Computed values

Mn5Sc2B4 (Fmmm) by r2SCAN -> nearest neighbours (Mn–B) 2.00 Å, nearest neighbours (Sc–B) 2.68 Å
Pu3CdK2O12 (P2/c) by r2SCAN -> nearest neighbours (Pu–O) 1.76 Å, nearest neighbours (Cd–O) 2.29 Å, nearest neighbours (K–O) 2.60 Å
TcNaCsO4 (I-4) by r²SCAN+rVV10 -> nearest neighbours (Tc–O) 1.76 Å, nearest neighbours (Na–O) 2.25 Å, nearest neighbours (Cs–O) 3.07 Å
HfRa2S4 (I4/mmm) by r²SCAN+rVV10 -> nearest neighbours (Hf–S) 2.48 Å, nearest neighbours (Ra–S) 3.20 Å
CuPd9Ti2 (P4/mmm) by r2SCAN -> nearest neighbours (Ti–Pd) 2.67 Å, nearest neighbours (Pd–Pd) 2.73 Å, nearest neighbours (Pd–Cu) 2.75 Å
Ag2N4H12SO4 (P-421c) by r²SCAN+rVV10 -> nearest neighbours (N–H) 1.02 Å, nearest neighbours (O–S) 1.48 Å, nearest neighbours (Ag–N) 2.11 Å
Na2BeO2 (sodium beryllate) (P21/c) by r2SCAN -> nearest neighbours (Be–O) 1.52 Å, nearest neighbours (Na–O) 2.23 Å
Al8Ir2Ge (C2/m) by r2SCAN -> nearest neighbours (Al–Al) 2.40 Å, nearest neighbours (Ir–Al) 2.54 Å, nearest neighbours (Al–Ge) 2.56 Å
AmCs2F6 (P-3m1) by r2SCAN -> nearest neighbours (Am–F) 2.15 Å, nearest neighbours (Cs–F) 3.06 Å
C22H24N4O10 (P-1) by r²SCAN+rVV10 -> nearest neighbours (H–O) 0.99 Å, nearest neighbours (C–H) 1.08 Å, nearest neighbours (C–O) 1.22 Å, nearest neighbours (N–N) 1.26 Å, nearest neighbours (C–N) 1.32 Å, nearest neighbours (C–C) 1.39 Å
AlMnPb2S5 (Cmc21) by r2SCAN -> nearest neighbours (Al–S) 2.22 Å, nearest neighbours (Mn–S) 2.41 Å, nearest neighbours (Pb–S) 2.75 Å
TmCuW2O8 (P2/c) by r2SCAN -> nearest neighbours (W–O) 1.79 Å, nearest neighbours (Cu–O) 2.05 Å, nearest neighbours (Tm–O) 2.18 Å
TlPtLa (P-62m) by r2SCAN -> nearest neighbours (Pt–Tl) 2.87 Å, nearest neighbours (La–Pt) 3.14 Å
Fe5Te4 (C2/m) by r2SCAN -> nearest neighbours (Fe–Fe) 2.42 Å, nearest neighbours (Fe–Te) 2.70 Å
Mg3YRb2F12 (R-3m) by r2SCAN -> nearest neighbours (Mg–F) 1.95 Å, nearest neighbours (Y–F) 2.17 Å, nearest neighbours (Rb–F) 3.12 Å
CaTlAsI6 (P312) by r²SCAN+rVV10 -> nearest neighbours (As–I) 2.88 Å, nearest neighbours (Ca–I) 3.10 Å, nearest neighbours (Tl–I) 3.41 Å
Ca3TeO6 (calcium orthotellurate) (P21/c) by r2SCAN -> nearest neighbours (Te–O) 1.92 Å, nearest neighbours (Ca–O) 2.26 Å
AlCuBr2Cl2 (C2) by r²SCAN+rVV10 -> nearest neighbours (Al–Cl) 2.16 Å, nearest neighbours (Al–Br) 2.31 Å, nearest neighbours (Cu–Cl) 2.32 Å
Rh2Zr2La (I4/mmm) by r2SCAN -> nearest neighbours (Rh–Rh) 2.66 Å, nearest neighbours (Zr–Rh) 2.67 Å, nearest neighbours (La–Rh) 3.49 Å
La4IrPd2 (C2/m) by r2SCAN -> nearest neighbours (La–Ir) 2.86 Å, nearest neighbours (La–Pd) 3.03 Å
AlTiZr (Cmcm) by r2SCAN -> nearest neighbours (Ti–Al) 2.79 Å, nearest neighbours (Zr–Al) 2.89 Å
InCo8Sc3 (P3m1) by r2SCAN -> nearest neighbours (Co–Co) 2.41 Å, nearest neighbours (Sc–Co) 2.82 Å, nearest neighbours (Co–In) 2.85 Å
Cr2MnTeO8 (Cmmm) by r²SCAN+U -> nearest neighbours (Mn–O) 1.87 Å, nearest neighbours (Te–O) 1.90 Å, nearest neighbours (Cr–O) 1.92 Å
DyFe4Si2 (Pnnm) by r2SCAN -> nearest neighbours (Fe–Si) 2.36 Å, nearest neighbours (Fe–Fe) 2.41 Å, nearest neighbours (Dy–Si) 2.89 Å
SnSe (tin monoselenide) (Fmm2) by r²SCAN+rVV10 -> nearest neighbours (Sn–Se) 2.71 Å
Pd12Zn3As (P4/mmm) by r2SCAN -> nearest neighbours (Pd–Zn) 2.73 Å, nearest neighbours (Pd–As) 2.74 Å, nearest neighbours (Pd–Pd) 2.74 Å
ZrGa5Y3O14 (P321) by r2SCAN -> nearest neighbours (Ga–O) 1.80 Å, nearest neighbours (Zr–O) 2.09 Å, nearest neighbours (Y–O) 2.25 Å
TiTaRhPt (I-4m2) by r2SCAN -> nearest neighbours (Ta–Rh) 2.73 Å, nearest neighbours (Ti–Pt) 2.73 Å
In3Ir2TiHf2 (Amm2) by r2SCAN -> nearest neighbours (Ti–Ir) 2.69 Å, nearest neighbours (Hf–Ir) 2.75 Å, nearest neighbours (Ir–In) 2.89 Å
Ti2PS2 (R-3m) by r²SCAN+rVV10 -> nearest neighbours (Ti–S) 2.42 Å, nearest neighbours (Ti–P) 2.48 Å
Al2La2Ca (Cmmm) by r2SCAN -> nearest neighbours (Al–Al) 2.64 Å, nearest neighbours (La–Al) 3.30 Å, nearest neighbours (Ca–Al) 3.31 Å
Zn2PdLa2 (C2/m) by r2SCAN -> nearest neighbours (Zn–Zn) 2.50 Å, nearest neighbours (Pd–Zn) 2.63 Å, nearest neighbours (La–Pd) 2.95 Å, nearest neighbours (La–Zn) 3.04 Å